| Compound | Symmetry | System | observed | Theory | Remark | Result |
|---|---|---|---|---|---|---|
| Cs2KLa3Te6 | C2/m, #12 | using the Cs2KAc3Te6 cell parameters | - | HSE06 | - | calculated min. direct gap 2.641 eV |
| Sc2NbPt6Ni3 | C2/m, #12 | - | - | PBEsol | - | mean density of states in a window of roughly ±0.4 eV centred on EF 0.492 states/eV per atom; shear modulus (VRH average) 110.4 GPa; VRH-averaged elastic modulus E 284.8 GPa; max. Γ phonon freq. (computed cell) 280.0 1/cm; alloy formation enthalpy from the P4/mmm parent compounds ScPt2Ni and NbPt2Ni -76.32 meV atom⁻¹; ν (Hill average) 0.290 |
| Co8N | Fm-3m, #225 | sheared by +1.5% between the [001] and [110] axes | - | r2SCAN | - | avg. NN distance rNN 2.021 Å; shortest bond length from Co to its first coordination sphere 1.878 Å; longest Co–neighbour distance in the first coordination sphere 2.555 Å |
| Al2O3 | R3m, #160 | -1.5% equibiaxial strain in (0001) | unstrained Al2O3 (corundum, R-3c): thermal conductivity = 0.3 W/(cm K) (in the basal plane, 298 K), thermal conductivity = 0.33 W/(cm K), or 33 W/(m K) (along c, 298 K); unstrained Al2O3 (phase not stated): thermal conductivity = 35 W/(m K) (ceramic, 99.7 grade) | r2SCAN | - | lowest optical-branch frequency at the BZ center (negative for an imaginary mode) 237.8 1/cm; lattice thermal conductivity at room temperature, averaged over x, y and z 21.43 W/m-K; phonon thermal conductivity perpendicular to the c-axis at room temperature 21.54 W/m-K; κL,c(300 K) 21.21 W/m-K; average κL at room temperature (isotopically pure) 21.45 W/m-K |
| In6NP5 | Pmm2, #25 | - | - | GFN1-xTB (tight binding) | - | lowest optical-branch frequency at the BZ center (negative for an imaginary mode) 42.68 1/cm |
| V5Ni | Cmmm, #65 | external pressure of 3 GPa | - | PBEsol | - | volume per atom 12 A^3/atom |
| θ-TaN | P-6m2 | - | - | HSE06 | - | mean density of states in a window of roughly ±0.4 eV centred on EF 0.024 states/eV per atom |
| Sr2CaTe3 | P-3m1, #164 | - | - | PBEsol | - | me* 0.33 m₀ |
| HfRu2Ge | Fm-3m, #225 | - | - | LDA | - | volume per atom 14 A^3/atom |
| Ge3S2Se4 | P-3m1 | - | - | rVV10 | - | lowest optical-branch frequency at the BZ center (negative for an imaginary mode) 19.63 1/cm |
| PbCd2Se3 | Imm2 | - | - | PBEsol | doubtful: two programs disagree under PBEsol | hole eff. mass (directional harmonic avg.) 0.544 m₀ |
| MgPt2Cd | I4/mmm, #139 | - | - | PBEsol | - | mean density of states in a window of roughly ±0.2 eV centred on EF 0.268 states/eV per atom; average electron speed at the Fermi level 10.14 10⁵ m/s; shear modulus (VRH average) 63.03 GPa; VRH-averaged elastic modulus E 166.5 GPa; c11 215.1 GPa; c12 116.0 GPa |
| Pd2SiGeS8 | P-1 | - | - | SCAN+rVV10 | doubtful | me* 0.47 m₀ |
| KRb3BrCl3F4 | Amm2, #38 | - | - | r2SCAN | - | static dielectric constant κ 8 |
| LiAg3 | Pm-3m, #221 | using the PtAg3 cell parameters | - | LDA | doubtful | mean density of states in a window of roughly ±0.2 eV centred on EF 0.339 states/eV per atom; average electron speed at the Fermi level 9.371 10⁵ m/s |
| LiAg3I4 | I-42m, #121 | (001) plane strained biaxially by +3%, remaining dimensions unchanged | - | PBEsol | - | energy relative to the unstrained structure 9.399 meV atom⁻¹; ⟨σ∥⟩ (tension positive) 1.418 GPa |